- Si2Cl6 adsorbed on hydroxylated m-HfO2(-111), 2.3 terminal + 2.3 bridging OH nm⁻², not dissociated, surface concentration 0.76E14 cm-2: r²SCAN+rVV10 (remark: partly dissociated, with a bond stretched by over 18%; at best metastable, as a reacted form is lower in r2SCAN+rVV10) min. d(Cl–Hf), adsorbate Cl to surface Hf 2.61 Å, min. d(Si–O), adsorbate Si to surface O 1.72 Å, maximum change in Si–Cl bond length upon adsorption 0.470 Å, largest change in Si-Si bond length on adsorption 0.035 Å